Computed values

HSE06 on r2SCAN geometries run on amorphous In-Ga-O with In:Ga = 3:1, O atom (bonded to 3 In and 1 Ga; 2.59 Å from the defect) at interstitial H (charge +1; as a hydroxyl; nearest metals Ga at 2.4 Å, In at 2.6 Å, In at 2.7 Å, In at 2.8 Å and In at 3.1 Å) (remark: such values missed their lab check; a learned potential made the glass) finished: C_Q(¹⁷O) = 2.40 MHz
DFT-r2SCAN run on In-Ga-Zn oxide (amorphous, 1:4:1 metal atomic ratio), O atom (bonded to 3 Ga; 2.46 Å from the defect) at an O vacancy holding one H (charge -1; as H on metal; the missing O was bonded to 1 In and 3 Ga; nearest metals Ga at 1.8 Å, Ga at 2.0 Å, In at 2.5 Å, Ga at 2.5 Å and Ga at 3.1 Å) (remark: such values missed their lab check; a learned potential made the glass; metals trap two of the electrons, and in HSE06 such forms are almost never as stable as charge +1) finished: C_Q(¹⁷O) = 4.73 MHz, quadrupole asymmetry parameter η = 0.39
HSE06 on r2SCAN geometries run on In-Ga-Zn oxide (amorphous, 1:2:1 metal atomic ratio), O atom (bonded to 2 In and 2 Ga; 3.64 Å from the defect) at interstitial H (charge +1; as a hydroxyl; nearest metals Ga at 2.3 Å, In at 2.6 Å, Ga at 2.8 Å, Ga at 2.8 Å and Ga at 2.9 Å) (remark: such values missed their lab check; a learned potential made the glass) finished: C_Q(¹⁷O) = 1.80 MHz
HSE06 on r2SCAN geometries run on In-Ga-Zn oxide (amorphous, 10:1:1 metal atomic ratio), O atom (bonded to 4 In; 2.77 Å from the defect) at an O vacancy holding two H (charge 0; as two H on metals; the missing O was bonded to 2 In and 1 Ga; nearest metals In at 1.8 Å, In at 2.1 Å, Ga at 2.9 Å, In at 3.2 Å and In at 3.5 Å) (remark: such values missed their lab check; a learned potential made the glass) finished: C_Q(¹⁷O) = -2.55 MHz
HSE06 on r2SCAN geometries run on amorphous In-Ga-Zn oxide (In:Ga:Zn = 3:2:1), O atom (bonded to 3 In at 2.05 to 2.11 Å), defect-free, quenched sample 4 (remark: such values missed their lab check; a learned potential made the glass) finished: C_Q(¹⁷O) = 2.25 MHz
HSE06 on r2SCAN geometries run on amorphous In-Ga-O with In:Ga = 1:5, O atom (bonded to 3 Ga; 2.77 Å from the defect) at an O vacancy holding two H (charge 0; as two H on metals; the missing O was bonded to 3 Ga; nearest metals Ga at 1.9 Å, Ga at 2.0 Å, Ga at 2.1 Å, Ga at 3.7 Å and Ga at 3.9 Å) (remark: such values missed their lab check; a learned potential made the glass) finished: C_Q(¹⁷O) = 7.27 MHz
DFT-r2SCAN run on amorphous Ga-Zn-O with Ga:Zn = 1:2, O atom (neighbours Ga at 1.93 Å (which has 3 O), Zn at 1.94 Å (4 O), Zn at 1.99 Å (4 O), Zn at 2.04 Å (3 O); 2.41 Å from the defect) at an O vacancy holding two H (charge 0; as two H on metals; the missing O was bonded to 1 Ga and 3 Zn; nearest metals Ga at 1.7 Å, Zn at 2.2 Å, Zn at 2.4 Å, Zn at 2.5 Å and Zn at 3.3 Å) (remark: such values missed their lab check; a learned potential made the glass; includes a lasting rearrangement of the glass) finished: C_Q(¹⁷O) = -2.41 MHz, quadrupole asymmetry parameter η = 0.35
LAK on r2SCAN geometries run on amorphous In-Ga-Zn oxide (In:Ga:Zn = 4:1:1), O atom (bonded to 3 In; 2.29 Å from the defect) at interstitial H (charge -1; as a hydroxyl; nearest metals Zn at 2.4 Å, In at 2.6 Å, In at 2.7 Å, In at 3.0 Å and In at 3.3 Å) (remark: such values missed their lab check; a learned potential made the glass; metals trap two of the electrons, and in HSE06 such forms are almost never as stable as charge +1; includes a lasting rearrangement of the glass) finished: C_Q(¹⁷O) = 4.74 MHz
DFT-r2SCAN run on In-Ga-Zn oxide (amorphous, 2:1:2 metal atomic ratio), O atom (bonded to 1 In, 1 Ga and 1 Zn; 2.99 Å from the defect) at an O vacancy holding one H (charge -1; as H on metal; the missing O was bonded to 1 Ga and 3 Zn; nearest metals Zn at 1.7 Å, Ga at 2.1 Å, Zn at 2.5 Å, Zn at 2.8 Å and In at 2.8 Å) (remark: such values missed their lab check; a learned potential made the glass; it may ionize in a larger cell; metals trap two of the electrons, and in HSE06 such forms are almost never as stable as charge +1) finished: C_Q(¹⁷O) = 5.58 MHz, quadrupole asymmetry parameter η = 0.28
DFT-r2SCAN run on amorphous In-Zn-O with In:Zn = 5:1, O atom (bonded to 3 In at 2.05 to 2.10 Å), pristine, quenched model 7 (remark: such values missed their lab check; a learned potential made the glass) finished: C_Q(¹⁷O) = 4.58 MHz, quadrupole asymmetry parameter η = 0.12
DFT-r2SCAN run on In-Ga-Zn oxide (amorphous, 2:3:1 metal atomic ratio), O atom (bonded to 2 Ga and 1 Zn; 3.78 Å from the defect) at an O vacancy with one H 2.6 Å away (charge -1; as H on metal; the missing O was bonded to 3 In; the metals nearest to the vacant site are In at 1.5 Å, In at 2.0 Å, In at 2.3 Å, Ga at 3.1 Å and Zn at 3.2 Å) (remark: such values missed their lab check; a learned potential made the glass; metals trap two of the electrons, and in HSE06 such forms are almost never as stable as charge +1) finished: C_Q(¹⁷O) = 4.47 MHz, quadrupole asymmetry parameter η = 0.76
LAK on r2SCAN geometries run on amorphous Ga-Zn oxide (Ga:Zn = 5:1), O atom (bonded to 2 Ga and 1 Zn; 3.57 Å from the defect) at interstitial H (charge -1; as H on metal; nearest metals Ga at 1.7 Å, Zn at 1.7 Å, Ga at 3.0 Å, Ga at 3.1 Å and Ga at 3.2 Å) (remark: such values missed their lab check; a learned potential made the glass; usually not the lowest form at this charge; includes a lasting rearrangement of the glass) finished: C_Q(¹⁷O) = 4.17 MHz
DFT-r2SCAN run on amorphous In-Ga-Zn oxide (In:Ga:Zn = 2:1:3), O atom (bonded to 2 In and 1 Zn; to 3 In and 1 Zn without the defect; 3.31 Å from the defect) at an O vacancy holding one H (charge -1; as H on metal; the missing O was bonded to 2 In and 2 Zn; nearest metals Zn at 1.7 Å, In at 1.8 Å, Zn at 2.0 Å, In at 2.4 Å and In at 3.5 Å) (remark: such values missed their lab check; a learned potential made the glass; it may ionize in a larger cell; metals trap two of the electrons, and in HSE06 such forms are almost never as stable as charge +1) finished: C_Q(¹⁷O) = 5.53 MHz, quadrupole asymmetry parameter η = 0.80
DFT-r2SCAN run on amorphous In-Zn-O with In:Zn = 1:5, O atom (bonded to 4 Zn; 3.15 Å from the defect) at an O vacancy (charge 0; the missing O was bonded to 4 Zn; nearest metals Zn at 1.7 Å, Zn at 1.8 Å, Zn at 1.9 Å, Zn at 2.1 Å and Zn at 3.2 Å) (remark: such values missed their lab check; a learned potential made the glass; it may ionize in a larger cell) finished: C_Q(¹⁷O) = -3.05 MHz, quadrupole asymmetry parameter η = 0.76
DFT-r2SCAN run on amorphous In-Ga-O with In:Ga = 2:1, O atom (bonded to 3 In and 1 Ga at 1.82 to 2.40 Å), pristine, quenched model 3 (remark: such values missed their lab check; a learned potential made the glass) finished: C_Q(¹⁷O) = -1.44 MHz, quadrupole asymmetry parameter η = 0.76
DFT-r2SCAN run on amorphous In-Zn oxide (In:Zn = 1:2), O atom (bonded to 1 In and 3 Zn; 3.94 Å from the defect) at an O vacancy holding two H (charge +2; as one H on metal and a hydroxyl; the missing O was bonded to 2 In and 2 Zn; nearest metals In at 2.1 Å, Zn at 2.1 Å, Zn at 2.4 Å, In at 2.8 Å and Zn at 3.0 Å) (remark: such values missed their lab check; a learned potential made the glass) finished: C_Q(¹⁷O) = 3.04 MHz, quadrupole asymmetry parameter η = 0.35